First-principles data

We ran r²SCAN on MoNiO3 (No. 148) (biaxially strained by +1% in the (0001) plane) and found that its net magnetic moment μ is 0.20 μ_B/atom. When PdPt2Fe (No. 123) is calculated with GGA-PBEsol (remark: not the ground state), the net magnetic moment μ is 0.93 μ_B/atom. When stannite-type InMn2CuSe4 (No. 121) is calculated with HSE, the net magnetic moment μ is 0.00 μ_B/atom. When NiFeRh4La2B2 (No. 139) is calculated with r²SCAN, the net magnetic moment μ is 0.19 μ_B/atom. When hexagonal InFeO3 (P63/mmc) (at 12 GPa) is calculated with WC (remark: not the ground state), the net magnetic moment μ is 0.54 μ_B/atom. When MnMg3Se2Te2 (No. 160) is calculated with PBEsol+U+SOC (remark: not the ground state), the net magnetic moment μ is 0.62 μ_B/atom. We ran r2SCAN+SOC on Ni8Sn (I4/mmm) (-3% biaxial strain in the (001) plane) and found that its net magnetic moment μ is 0.41 μ_B/atom. We ran BEEF-vdW on Sn2GaFe3 (No. 191) and found that its net magnetic moment μ is 0.00 μ_B/atom. When Mn2BaSb2 (No. 139) is calculated with r²SCAN (remark: not the ground state; doubtful: it relaxed to a cell whose proportions differ from the given one's by over 8%), the net magnetic moment μ is 1.87 μ_B/atom. When TiMn2Ga (Fm-3m) is calculated with r2SCAN+rVV10 (remark: doubtful), the net magnetic moment μ is 1.17 μ_B/atom. When CoLaSi2 (No. 63) is calculated with HSE, the net magnetic moment μ is 0.42 μ_B/atom. We ran r2SCAN+rVV10 on CoTiO3 (R-3) and found that its net magnetic moment μ is 0.60 μ_B/atom. We ran HISS on AuFe4Zr (No. 216) (biaxially strained by -0.5% in the (001) plane) and found that its net magnetic moment μ is 1.76 μ_B/atom. We ran vdW-DF2 on Ir7Ni (No. 225) and found that its net magnetic moment μ is 0.20 μ_B/atom. When FeCuI4 (No. 82) is calculated with HSE (remark: not the ground state), the net magnetic moment μ is 0.83 μ_B/atom. We ran optB88-vdW on Co4LuYb (No. 119) (remark: 4f moments left out) and found that its net magnetic moment μ is 0.45 μ_B/atom.